## the reaction Ni(acac)2(g) + 2 SiH2Cl2(g) → NiSi(s) + 2 Hacac(g) + SiCl2(g) + 2 HCl(g), Hacac: acetylacetone (enol), acac: acetylacetonate
rev-vdW-DF2 results
remark: this method missed its lab check, putting depositions too far uphill
electronic reaction energy: 1.22 eV
reaction free energy with each gas at 1 bar (200 °C): -0.26 eV
reaction free energy with each gas at 1 bar (300 °C): -0.56 eV
reaction free energy with each gas at 1 bar (400 °C): -0.86 eV

## the reaction Pt(acac)2(g) → Pt(s) + 9/2 C(s) + 2 CO2(g) + 7/2 CH4(g), acac: acetylacetonate
RPBE//rev-vdW-DF2 results
remark: this method missed its lab check, putting depositions too far uphill
electronic reaction energy: -3.96 eV
reaction free energy with each gas at 1 bar (200 °C): -7.05 eV
reaction free energy with each gas at 1 bar (300 °C): -7.63 eV
reaction free energy with each gas at 1 bar (400 °C): -8.19 eV

## reaction Mo(CH2CHCH2)Cp(CO)2(g) + 7 H2(g) → Mo(s) + CH2CCH2(g) + 2 CO(g) + 5 CH4(g)
RPBE//rev-vdW-DF2 results
remark: this method missed its lab check, putting depositions too far uphill
electronic reaction energy: -3.44 eV
reaction free energy with each gas at 1 bar (200 °C): -3.31 eV
reaction free energy with each gas at 1 bar (300 °C): -3.46 eV
reaction free energy with each gas at 1 bar (400 °C): -3.58 eV

## reaction Ru(dmpd)2(g) + 7/3 H2O(g) → Ru(s) + 11/6 Hdmpd(g) + 7/6 CO2(g) + 7/3 H2(g), Hdmpd: 2,4-dimethyl-1,3-pentadiene, dmpd: 2,4-dimethylpentadienyl
r²SCAN+rVV10//rev-vdW-DF2 results
remark: this method missed its lab check, putting depositions too far uphill
electronic reaction energy: 0.31 eV
reaction free energy with each gas at 1 bar (200 °C): -1.68 eV
reaction free energy with each gas at 1 bar (300 °C): -2.01 eV
reaction free energy with each gas at 1 bar (400 °C): -2.34 eV

## the reaction 5 Ti(N(CH3)2)2Cl2(g) + 22 SiHCl3(g) → Ti5Si3(s) + 19 SiCl4(g) + 10 CH3NCH2(g) + 16 H2(g)
rev-vdW-DF2 results
remark: this method missed its lab check, putting depositions too far uphill
electronic reaction energy: 17.30 eV
reaction free energy with each gas at 1 bar (200 °C): 6.07 eV
reaction free energy with each gas at 1 bar (300 °C): 4.20 eV
reaction free energy with each gas at 1 bar (400 °C): 2.30 eV

## reaction Cu(P(CH3)3)Cp(g) + 25/2 O3(g) → Cu(s) + P(CH3)3(g) + 5 CO2(g) + 25/2 O2(g) + 5/2 H2O(g)
r²SCAN+rVV10//rev-vdW-DF2 results
remark: this method missed its lab check, putting depositions too far uphill
electronic reaction energy: -49.07 eV
reaction free energy with each gas at 1 bar (200 °C): -53.90 eV
reaction free energy with each gas at 1 bar (300 °C): -54.95 eV
reaction free energy with each gas at 1 bar (400 °C): -55.98 eV

## reaction 5 MoBr4(g) + 29/3 SiH3CH3(g) → Mo5Si3(s) + 20/3 SiBr3CH3(g) + 13 H2(g) + 3 CH4(g)
rev-vdW-DF2 results
remark: this method missed its lab check, putting depositions too far uphill
electronic reaction energy: -16.89 eV
reaction free energy with each gas at 1 bar (200 °C): -19.77 eV
reaction free energy with each gas at 1 bar (300 °C): -20.32 eV
reaction free energy with each gas at 1 bar (400 °C): -20.89 eV

## the reaction Al(CH3CH(CH2)CH3)3(g) + Ru(C6H6)(chd)(g) → RuAl(s) + 2 C6H6(g) + 3 CH3C(CH2)CH3(g) + 5/2 H2(g), chd: 1,3-cyclohexadiene
optB88-vdW//rev-vdW-DF2 results
remark: this method missed its lab check, putting depositions too far uphill
electronic reaction energy: -0.25 eV
reaction free energy with each gas at 1 bar (200 °C): -4.64 eV
reaction free energy with each gas at 1 bar (300 °C): -5.41 eV
reaction free energy with each gas at 1 bar (400 °C): -6.19 eV

## reaction Ni(acac)2(g) → Ni(s) + 3 C2H4(g) + 4 CO(g) + H2(g), acac: acetylacetonate
r²SCAN+rVV10//rev-vdW-DF2 results
remark: this method missed its lab check, putting depositions too far uphill
electronic reaction energy: 7.72 eV
reaction free energy with each gas at 1 bar (200 °C): 1.79 eV
reaction free energy with each gas at 1 bar (300 °C): 0.71 eV
reaction free energy with each gas at 1 bar (400 °C): -0.37 eV

## reaction Co(iPr-amd)2(g) + 2 SiH4(g) → CoSi2(s) + 4 CH3CCH(g) + 2 CH3CN(g) + 10 H2(g) + N2(g), iPr-amd: N,N'-diisopropylacetamidinate
rev-vdW-DF2 results
remark: this method missed its lab check, putting depositions too far uphill
electronic reaction energy: 10.78 eV
reaction free energy with each gas at 1 bar (200 °C): -0.86 eV
reaction free energy with each gas at 1 bar (300 °C): -2.87 eV
reaction free energy with each gas at 1 bar (400 °C): -4.89 eV

## the reaction 3 WOF4(g) + 3/2 CH3CH2I(g) → W(s) + 2 WF6(g) + 3 CO(g) + 3 H2(g) + 3/2 HI(g)
RPBE//rev-vdW-DF2 results
remark: this method missed its lab check, putting depositions too far uphill
electronic reaction energy: 7.23 eV
reaction free energy with each gas at 1 bar (200 °C): 3.39 eV
reaction free energy with each gas at 1 bar (300 °C): 2.76 eV
reaction free energy with each gas at 1 bar (400 °C): 2.13 eV

## the reaction Co(Me-amd)2(g) → Co(s) + C2H4(g) + C2H2(g) + 4 HCN(g) + 4 H2(g), Me-amd: N,N'-dimethylacetamidinate
rev-vdW-DF2 results
remark: this method missed its lab check, putting depositions too far uphill
electronic reaction energy: 9.06 eV
reaction free energy with each gas at 1 bar (200 °C): 1.76 eV
reaction free energy with each gas at 1 bar (300 °C): 0.51 eV
reaction free energy with each gas at 1 bar (400 °C): -0.75 eV

## the reaction Cu(P(CH3)3)Cp(g) + 2 AlH3(N(CH3)3)(g) → CuAl(s) + AlCp(g) + 2 N(CH3)3(g) + P(CH3)3(g) + 3 H2(g)
r²SCAN+rVV10//rev-vdW-DF2 results
remark: this method missed its lab check, putting depositions too far uphill
electronic reaction energy: 0.26 eV
reaction free energy with each gas at 1 bar (200 °C): -2.23 eV
reaction free energy with each gas at 1 bar (300 °C): -2.71 eV
reaction free energy with each gas at 1 bar (400 °C): -3.18 eV

## reaction 2 Ni(CH2CHCH2)Cp(g) + 7 Al(C2H5)3(g) → Ni2Al3(s) + 2 Al(CH2CHCH2)(C2H5)2(g) + 2 AlCp(g) + 17 C2H4(g) + 17/2 H2(g)
r²SCAN+rVV10//rev-vdW-DF2 results
remark: this method missed its lab check, putting depositions too far uphill
electronic reaction energy: 14.41 eV
reaction free energy with each gas at 1 bar (200 °C): -0.44 eV
reaction free energy with each gas at 1 bar (300 °C): -3.04 eV
reaction free energy with each gas at 1 bar (400 °C): -5.61 eV

## reaction 2 Ni(dmap)2(g) + SiH3CH3(g) → Ni2Si(s) + 2 Hdmap(g) + 2 CH3N(CH3)CH2C(CH3)O(g) + 3/2 H2(g) + CH3(g), Hdmap: 1-dimethylamino-2-propanol, dmap: 1-dimethylamino-2-propoxide
rev-vdW-DF2 results
remark: this method missed its lab check, putting depositions too far uphill
electronic reaction energy: 0.62 eV
reaction free energy with each gas at 1 bar (200 °C): -2.92 eV
reaction free energy with each gas at 1 bar (300 °C): -3.59 eV
reaction free energy with each gas at 1 bar (400 °C): -4.26 eV

## the reaction Rh(C2H4)2Cp(g) + 5 HCOOH(g) → Rh(s) + 2 C2H4(g) + 10 CO(g) + 15/2 H2(g)
RPBE//rev-vdW-DF2 results
remark: this method missed its lab check, putting depositions too far uphill
electronic reaction energy: 10.00 eV
reaction free energy with each gas at 1 bar (200 °C): -1.16 eV
reaction free energy with each gas at 1 bar (300 °C): -3.05 eV
reaction free energy with each gas at 1 bar (400 °C): -4.95 eV

## reaction 3 Hf(N(CH3)2)4(g) + SiCl4(g) → Hf2Si(s) + HfCl4(g) + 12 CH3NCH2(g) + 6 H2(g)
rev-vdW-DF2 results
remark: this method missed its lab check, putting depositions too far uphill
electronic reaction energy: 15.28 eV
reaction free energy with each gas at 1 bar (200 °C): 3.12 eV
reaction free energy with each gas at 1 bar (300 °C): 1.01 eV
reaction free energy with each gas at 1 bar (400 °C): -1.11 eV

## the reaction Cu(P(CH3)3)(acac)(g) + 2.806 Al(CH3)3(g) → CuAl2(s) + 0.8056 Al(acac)(CH3)2(g) + P(CH3)3(g) + 0.4861 CH2CCHCCH(g) + 7/18 CO(g) + 119/24 CH4(g), acac: acetylacetonate
r²SCAN+rVV10//rev-vdW-DF2 results
remark: this method missed its lab check, putting depositions too far uphill
electronic reaction energy: -2.44 eV
reaction free energy with each gas at 1 bar (200 °C): -4.15 eV
reaction free energy with each gas at 1 bar (300 °C): -4.49 eV
reaction free energy with each gas at 1 bar (400 °C): -4.82 eV

## the reaction MoF6(g) + 3/2 N2H4(g) → MoN(s) + N2(g) + 6 HF(g)
rev-vdW-DF2 results
remark: this method missed its lab check, putting depositions too far uphill
electronic reaction energy: -0.02 eV
reaction free energy with each gas at 1 bar (200 °C): -3.30 eV
reaction free energy with each gas at 1 bar (300 °C): -3.91 eV
reaction free energy with each gas at 1 bar (400 °C): -4.52 eV

## reaction Ir(cod)Cp(g) + 69/2 O3(g) → Ir(s) + 13 CO2(g) + 69/2 O2(g) + 17/2 H2O(g), cod: 1,5-cyclooctadiene
r²SCAN+rVV10//rev-vdW-DF2 results
remark: this method missed its lab check, putting depositions too far uphill
electronic reaction energy: -133.80 eV
reaction free energy with each gas at 1 bar (200 °C): -147.64 eV
reaction free energy with each gas at 1 bar (300 °C): -150.65 eV
reaction free energy with each gas at 1 bar (400 °C): -153.59 eV

## reaction Ti(CH3)Cl3(g) + 7/2 [AlH(CH3)2]2(g) → TiAl(s) + 3 Al(CH3)3(g) + 3 Al(CH3)2Cl(g) + 7/2 H2(g)
RPBE//rev-vdW-DF2 results
remark: this method missed its lab check, putting depositions too far uphill
electronic reaction energy: 1.14 eV
reaction free energy with each gas at 1 bar (200 °C): -2.56 eV
reaction free energy with each gas at 1 bar (300 °C): -3.27 eV
reaction free energy with each gas at 1 bar (400 °C): -3.98 eV

## reaction Ti(N(CH3)2)3Cp(g) + SiCl4(g) + 8 H2(g) → TiSi(s) + 3 HCN(g) + 8 CH4(g) + 4 HCl(g)
rev-vdW-DF2 results
remark: this method missed its lab check, putting depositions too far uphill
electronic reaction energy: 1.67 eV
reaction free energy with each gas at 1 bar (200 °C): -2.08 eV
reaction free energy with each gas at 1 bar (300 °C): -2.94 eV
reaction free energy with each gas at 1 bar (400 °C): -3.77 eV

## reaction Co(acac)3(g) + 3/2 Al(CH3)2Cl(g) → CoAl(s) + 1/2 AlCl3(g) + 9/2 C2H4(g) + 6 CO(g) + 3 CH4(g), acac: acetylacetonate
RPBE//rev-vdW-DF2 results
remark: this method missed its lab check, putting depositions too far uphill
electronic reaction energy: 5.14 eV
reaction free energy with each gas at 1 bar (200 °C): -3.90 eV
reaction free energy with each gas at 1 bar (300 °C): -5.60 eV
reaction free energy with each gas at 1 bar (400 °C): -7.27 eV

## PtF6 (g) + 3 CH3CH2OH (g) = Pt (s) + 3 CH3CHO (g) + 6 HF (g)
r²SCAN+rVV10//rev-vdW-DF2 results
remark: this method missed its lab check, putting depositions too far uphill
electronic reaction energy: -5.69 eV
reaction free energy with each gas at 1 bar (200 °C): -9.55 eV
reaction free energy with each gas at 1 bar (300 °C): -10.26 eV
reaction free energy with each gas at 1 bar (400 °C): -10.98 eV

## reaction Zr(N(CH3)2)4(g) → Zr(s) + 4 CH3NCH2(g) + 2 H2(g)
optB88-vdW//rev-vdW-DF2 results
remark: this method missed its lab check, putting depositions too far uphill
electronic reaction energy: 6.68 eV
reaction free energy with each gas at 1 bar (200 °C): 2.67 eV
reaction free energy with each gas at 1 bar (300 °C): 1.97 eV
reaction free energy with each gas at 1 bar (400 °C): 1.27 eV

## reaction Mo((CH3)3CN)2(N(CH3)2)2(g) + 5 SiHCl3(g) → MoSi2(s) + 3 SiCl4(g) + 2 CH3C(CH2)CH3(g) + 4 HCN(g) + 6 H2(g) + 3 HCl(g)
RPBE//rev-vdW-DF2 results
remark: this method missed its lab check, putting depositions too far uphill
electronic reaction energy: 8.22 eV
reaction free energy with each gas at 1 bar (200 °C): -1.00 eV
reaction free energy with each gas at 1 bar (300 °C): -2.60 eV
reaction free energy with each gas at 1 bar (400 °C): -4.20 eV

## the reaction ZrBr4(g) + 13/6 [AlI3]2(g) + 13/2 H2(g) → ZrAl3(s) + 4/3 AlBr3(g) + 13 HI(g)
rev-vdW-DF2 results
remark: this method missed its lab check, putting depositions too far uphill
electronic reaction energy: 13.52 eV
reaction free energy with each gas at 1 bar (200 °C): 9.76 eV
reaction free energy with each gas at 1 bar (300 °C): 9.08 eV
reaction free energy with each gas at 1 bar (400 °C): 8.41 eV

## reaction 1/2 [RuCl2(CO)3]2(g) + 3 [Al(CH3)2Cl]2(g) → RuAl2(s) + 4 Al(CH3)Cl2(g) + 3 CO(g) + 8 CH3(g)
r²SCAN+rVV10//rev-vdW-DF2 results
remark: this method missed its lab check, putting depositions too far uphill
electronic reaction energy: 16.74 eV
reaction free energy with each gas at 1 bar (200 °C): 7.47 eV
reaction free energy with each gas at 1 bar (300 °C): 5.77 eV
reaction free energy with each gas at 1 bar (400 °C): 4.10 eV